First-principles data

Formula & Space group & System & Theory & Remark & Result \\
\hline
the (-201) twin boundary in monoclinic ZrO2 & - & - & r2SCAN & not checked against measurements & work of separation to the crystal's plain, relaxed faces 1.84 J/m²; work of cleaving the perfect crystal on the boundary's planes 3.31 J/m² \\
an O vacancy in a stack of amorphous Al2O3 between TaN(001) electrodes & - & 1.9 Å from the electrode's outer plane at interface 1, at a site bonded to 2 Al + 1 Ta, 8.0×10¹³ per cm² & HSE06 & one site in one model; includes a wider rearrangement of the stack; not checked against measurements & formation energy at the electrode's Fermi level (against O2 molecules) 5.47 eV; energy to move this site's O to the nearer interface (negative if favourable) 0.42 eV \\
Si dangling bond (three O back bonds) near the SiO$_{2}$/Si(001) interface (model 2) & - & 2.6 Å into the amorphous SiO2 from interface 1, total charge 0, reaction: among the atoms of Si• + HCl, a step that breaks H-Cl and Si-H and forms Si-H and Si-Cl & r2SCAN & one path at one site in one model; not checked against measurements & energy of the initial state relative to the neutral dangling bond alone and HCl in the gas -0.58 eV; energy of the final state relative to the neutral dangling bond alone and HCl in the gas -0.07 eV; reaction energy from separated reactants to separated products -0.02 eV \\
interstitially incorporated C close to where the SiO$_{2}$ film meets the 4H-SiC(11$\bar{2}$0) substrate & - & 0.9 Å into the 4H-SiC from interface 1, bonded to 1 C + 2 Si at charge +2, bonded to 1 C + 3 Si at charge -2, Fermi level at the VBM of 4H-SiC, against graphite & HSE06 & one site in one model; the defect moves or rebonds away from this site; not checked against measurements & formation energy (charge +2) 2.23 eV; formation energy (charge +1) 2.17 eV \\
solid C10H32Si6 (SMILES C[SiH]1[Si](C)(C)[Si](C)(C)[SiH](C)[Si](C)(C)[Si]1(C)C) & - & molecular crystal, space group P21/c, 2 formula units per primitive cell & r²SCAN+rVV10//rev-vdW-DF2 & the same calculation in rev-vdW-DF2 missed its lab check on differences between like compounds & static sublimation energy (no vibrations) 105.8 kJ/mol; sublimation enthalpy at 298 K 101.6 kJ/mol \\
NH$_{2}$/NH-terminated amorphous Si$_{3}$N$_{4}$ (4.3 NH$_{2}$/nm², 4.3 NH/nm²) & - & reaction [C7H5O2]* + HfCl4 → Cl* + [C7H5O2]HfCl3 at a full inhibitor layer of benzoic acid (bound by PhCOOH + NH2* → C7H5O2* + NH3; 4.3 per nm²), 1.16 nm² cell & optB88-vdW//r²SCAN+rVV10 & not checked against measurements; a higher saddle may lie on the way; its edge-sharing tetrahedra may be unusually reactive; one patch of a glass that a learned potential made; the slab has a lower form & transition-state energy (relative to the separated reactants) 2.42 eV; activation barrier (from the adsorbed state) 2.96 eV \\
Ni2In-type Zr$_{2}$Al & - & r2SCAN structure & LAK + Boltzmann transport with a constant mean free path & the same calculation in r2SCAN missed its lab check & apparent carrier density from the size of the mean Hall coefficient at 295 K 4.27 ×10²² cm⁻³; Hall mobility at 295 K per nm of mean free path 1.13 cm²/(V s) \\
amorphous TiO2 with 4.1 OH per nm² & - & reaction O-H* + HfCp2Cl2 → O-Hf(C5H5)2Cl* + HCl (HfCp2Cl2 = dichlorobis(cyclopentadienyl)hafnium), 1.46 nm² cell, gas at 10 Pa & transition-state theory on rev-vdW-DF2//r²SCAN+rVV10 & not checked against measurements; one patch of a glass that a learned potential made & Arrhenius activation energy of desorption of the gaseous product (250 °C) 0.50 eV; log10 of the rate constant of desorption of the gaseous product in s⁻¹ (250 °C) 10.4 \\
Sr-doped tetragonal (P42/nmc) HfO$_{2}$ with Sr on 6.25% of cation sites and compensating vacancies on 3.12% of O sites & - & stress-free, one quasi-random Hf30Sr2O62 cell & r2SCAN & the same calculation in r2SCAN+rVV10 missed its lab check; the tetragonal cell is distorted, and is tetragonal only on average; linear only in small fields & mean static permittivity (at fixed strain) 29.9; lowest principal static permittivity (at fixed strain) 27.0; middle principal static permittivity (at fixed strain) 30.1; highest principal static permittivity (at fixed strain) 32.7 \\
gas-phase reaction cymene → cyclo[C(C(CH3)2)CHCHC(CH3)CHCH] + H & - & cymene: p-cymene & a collision-limit estimate on ωB97M-V//PBE0-D3(BJ) with Lindemann falloff & not checked against measurements & log10 of an upper bound on the rate constant in s⁻¹ (300 °C, in 100 Pa of N2) -16.0 \\
thermal ALD of IrAl on Al/Ir-terminated IrAl(110) from Ir(C2H4)2Cp, then Al(CH3)3, then H2 & - & doses: 10 Pa for 2 s then 100 Pa for 10 s then 100 Pa for 10 s, with 5 s purges & a mean-field microkinetic model on rev-vdW-DF2 (worse than guessing on published processes) & this model missed its lab check; the model has no sink for the precursor's carbon, so any that stays limits growth; self-limited growth, off the film's composition, with solid C favoured & net Al growth per cycle (200 °C) 0.045 atoms/nm²; net Ir growth per cycle (200 °C) 1.9 atoms/nm²; net Al growth per cycle (400 °C) 8.0 atoms/nm²; net Ir growth per cycle (400 °C) 2.5 atoms/nm² \\
zinc-blende SiGe & F-43m & interstitial F, an ordered alloy, charge 0, spin 1/2, about Cs symmetry, nucleus: Ge with 1 F at 2.20 Å and 3 Si at 2.36 Å, with the most spin & HSE06 & this charge is never the stable one; the isotropic part lacks core polarization & principal ⁷³Ge hyperfine value (smallest in size) -61.8 MHz; principal ⁷³Ge hyperfine value (middle in size) -61.8 MHz; principal ⁷³Ge hyperfine value (largest in size) -111 MHz \\
Ge & - & pair made of interstitial H and a Si substitutional (H$_{\mathrm{i}}$–Si$_{\mathrm{Ge}}$), at the measured lattice, charge -1, C3v symmetry, local vibrational mode: the 3rd highest of 3, 2-fold degenerate & r2SCAN & the cell may be too small & harmonic wavenumber 413 cm-1; harmonic wavenumber (64-site cell, one k-point) 404 cm-1; harmonic wavenumber (³⁰Si in place of ²⁸Si at the defect's Si) 402 cm-1 \\
MgO & - & pair made of a vacant O site and a Cl atom occupying an O lattice site (VO–ClO), in the lowest form on its migration path & r2SCAN & a rival form or path lies close; not checked against measurements & relaxation volume (charge +3, Fermi level at the valence band top) 23.6 Å³; relaxation volume (charge +3, Fermi level at the conduction band bottom) 53.0 Å³ \\
amorphous InGaZnO$_{4}$ generated with a cooling rate of 3 K/ps & - & Zn atom (bonded to 5 O at 1.97 to 2.28 Å), defect-free, quenched sample 3 & r²SCAN with semicore states & such values missed their lab check; a learned potential made the glass & quadrupole coupling C_Q of ⁶⁷Zn 18.8 MHz \\
cyclo[CH$_{2}$CH$_{2}$CHCHCH]/CsCl-type RuSi(110) (Ru/Si termination) & - & - & rev-vdW-DF2 & - & net Bader charge on the adsorbate -0.23 e; work function change on adsorption (one adsorbate per 0.97 nm²) -0.73 eV; highest harmonic wavenumber of the adsorbate 3080 cm-1 \\